Crystal	Symmetry	System	Functional	Energy relative to the P2/m order [meV/atom]
O8Si3Sn	C2/m	C2/m-ordered	r²SCAN	-8.485